Computed values

crystal	system	functional	remark	result
amorphous In-Zn-O with In:Zn = 2:1	O atom (bonded to 3 In and 1 Zn; 3.21 Å from the defect) at an O vacancy holding one H (charge -1; as H on metal; the missing O was bonded to 2 In and 2 Zn; nearest metals Zn at 2.1 Å, Zn at 2.2 Å, In at 2.5 Å, In at 2.5 Å and In at 3.2 Å)	HSE06 on r2SCAN geometries	such values missed their lab check; a learned potential made the glass; the structure isn't a minimum in HSE06; it may ionize in a larger cell; metals trap two of the electrons, and in HSE06 such forms are almost never as stable as charge +1; includes a lasting rearrangement of the glass	quadrupole coupling C_Q of ¹⁷O 2.80 MHz
amorphous In-Ga-O with In:Ga = 1:1	O atom (bonded to 2 In and 1 Ga; 2.51 Å from the defect) at an O vacancy (charge 0; the missing O was bonded to 1 In and 2 Ga; nearest metals Ga at 1.5 Å, Ga at 1.7 Å, In at 2.3 Å, In at 3.5 Å and In at 3.6 Å)	HSE06 on r2SCAN geometries	such values missed their lab check; a learned potential made the glass	quadrupole coupling C_Q of ¹⁷O 5.79 MHz
amorphous Ga-Zn-O with Ga:Zn = 2:1	O atom (bonded to 2 Ga and 1 Zn; 2.18 Å from the defect) at interstitial H (charge -1; as a hydroxyl; nearest metals Ga at 2.4 Å, Zn at 2.5 Å, Zn at 2.7 Å, Ga at 3.2 Å and Ga at 3.2 Å)	r²SCAN	such values missed their lab check; a learned potential made the glass; metals trap two of the electrons	quadrupole coupling C_Q of ¹⁷O 4.15 MHz; field-gradient asymmetry η 0.37
amorphous In-Zn-O with In:Zn = 1:5	O atom (bonded to 1 In and 3 Zn; 3.89 Å from the defect) at interstitial H (charge -1; as a hydroxyl; nearest metals Zn at 2.5 Å, Zn at 2.6 Å, Zn at 2.6 Å, Zn at 2.7 Å and In at 2.7 Å)	HSE06 on r2SCAN geometries	such values missed their lab check; a learned potential made the glass; it may ionize in a larger cell; metals trap two of the electrons, and in HSE06 such forms are almost never as stable as charge +1; includes a lasting rearrangement of the glass	quadrupole coupling C_Q of ¹⁷O -2.81 MHz
amorphous Ga-Zn-O with Ga:Zn = 1:2	O atom (bonded to 1 Ga and 3 Zn at 1.89 to 2.09 Å) (the 2nd highest in coupling of 3 such), pristine structure from quench run 5	LAK on r2SCAN geometries	such values missed their lab check; a learned potential made the glass	quadrupole coupling C_Q of ¹⁷O 2.19 MHz
amorphous In-Zn-O with In:Zn = 1:2	O atom (bonded to 1 In and 3 Zn; 2.77 Å from the defect) at an O vacancy holding two H (charge 0; as two H on metals; the missing O was bonded to 2 In and 2 Zn; nearest metals In at 2.1 Å, Zn at 2.2 Å, Zn at 2.4 Å, In at 2.8 Å and Zn at 3.0 Å)	LAK on r2SCAN geometries	such values missed their lab check; a learned potential made the glass; includes a lasting rearrangement of the glass	quadrupole coupling C_Q of ¹⁷O -1.19 MHz
non-crystalline In–Ga–Zn oxide with [In]:[Ga]:[Zn] = 1:3:6	O atom (bonded to 1 In and 3 Zn; 2.85 Å from the defect) at an O vacancy with one H 3.7 Å away (charge -1; as H on metal; the missing O was bonded to 1 Ga and 3 Zn; the metals nearest to the vacant site are Ga at 1.3 Å, Ga at 1.7 Å, Zn at 2.3 Å, Zn at 3.3 Å and Zn at 3.4 Å)	r²SCAN	such values missed their lab check; a learned potential made the glass; metals trap two of the electrons, and in HSE06 such forms are almost never as stable as charge +1	quadrupole coupling C_Q of ¹⁷O -2.27 MHz; field-gradient asymmetry η 0.79
amorphous In-Ga-Zn oxide (In:Ga:Zn = 3:1:1)	O atom (bonded to 1 In, 1 Ga and 2 Zn; 2.79 Å from the defect) at an O vacancy holding one H (charge -1; as H on metal; the missing O was bonded to 3 In and 1 Ga; nearest metals Ga at 1.6 Å, In at 1.8 Å, In at 2.3 Å, In at 2.7 Å and In at 3.4 Å)	HSE06 on r2SCAN geometries	such values missed their lab check; a learned potential made the glass; metals trap two of the electrons, and in HSE06 such forms are almost never as stable as charge +1	quadrupole coupling C_Q of ¹⁷O -2.58 MHz
amorphous In-Ga oxide (In:Ga = 2:1)	O atom (bonded to 1 In and 2 Ga; to 2 In and 2 Ga without the defect; 2.98 Å from the defect) at interstitial H (charge -1; as a hydroxyl; nearest metals In at 2.8 Å, In at 2.9 Å, Ga at 2.9 Å, In at 3.0 Å and In at 3.1 Å)	r²SCAN	such values missed their lab check; a learned potential made the glass; metals trap two of the electrons, and in HSE06 such forms are almost never as stable as charge +1; includes a lasting rearrangement of the glass; the sign means little, as η is near 1	quadrupole coupling C_Q of ¹⁷O -4.11 MHz; field-gradient asymmetry η 0.98
amorphous In-Ga-O with In:Ga = 1:2	O atom (bonded to 2 In and 1 Ga; 2.77 Å from the defect) at an O vacancy holding one H (charge -1; as H on metal; the missing O was bonded to 2 In and 1 Ga; nearest metals Ga at 1.6 Å, In at 2.4 Å, In at 2.5 Å, Ga at 3.2 Å and Ga at 3.4 Å)	r²SCAN	such values missed their lab check; a learned potential made the glass; metals trap two of the electrons, and in HSE06 such forms are almost never as stable as charge +1; includes a lasting rearrangement of the glass	quadrupole coupling C_Q of ¹⁷O 5.16 MHz; field-gradient asymmetry η 0.73
non-crystalline In–Ga–Zn oxide with [In]:[Ga]:[Zn] = 1:2:1	O atom (bonded to 1 In and 2 Ga at 1.85 to 2.22 Å), pristine structure from quench run 7	LAK on r2SCAN geometries	such values missed their lab check; a learned potential made the glass	quadrupole coupling C_Q of ¹⁷O 5.31 MHz
amorphous In-Ga-Zn oxide (In:Ga:Zn = 1:4:1)	O atom (bonded to 3 Ga; 3.69 Å from the defect) at interstitial H (charge +1; as a hydroxyl; nearest metals Ga at 2.3 Å, In at 2.8 Å, Ga at 3.0 Å, Zn at 3.1 Å and Ga at 3.2 Å)	LAK on r2SCAN geometries	such values missed their lab check; a learned potential made the glass; includes a lasting rearrangement of the glass	quadrupole coupling C_Q of ¹⁷O 6.04 MHz